Simulation summary

| Crystal | Symmetry | System | Method | Result |
|---|---|---|---|---|
| Ni (nickel) | Fm-3m | iodine interstitial defect, ferromagnetic, most stable site, I takes a site of Ni and pushes that atom out, I next to 12 Ni, host Ni displaced off the lattice sites | RPBE | shortest I-Ni distance 2.57 Å; distance of I from the nearest ideal Ni site (a vacated one) 0.02 Å |
| Ni2Al3 | P-3m1 | I_i migration, I substitutional on an Al site by kick-out in the ground state, highest saddle of [001] migration, I coordinated by 6 Ni + 7 Al, host Al atoms off their lattice sites | DFT (r2SCAN) | shortest I-Ni distance 2.46 Å; shortest I-Al distance 2.93 Å; distance of I from the nearest ideal Al site (a vacated one) 0.15 Å |
| Ni3Si (trinickel silicide) | Pm-3m | I_i migration, I on a Si site with the Si atom pushed out at rest, highest saddle for 3D diffusion, I coordinated by 8 Ni and 2 Si, host Ni displaced from lattice sites | DFT (r2SCAN) | shortest I-Ni distance 2.19 Å; shortest I-Si distance 2.52 Å; distance of I from the nearest ideal Ni site (a vacated one) 1.06 Å |